HISS run on SnGe₄Se₄Te (R3m) finished: computed smallest direct gap = 0.764 eV
r2SCAN meta-GGA run on LiGaSSe (I2₁2₁2₁), -1% biaxial strain parallel to (010) finished: volume = 21.4 Å³/atom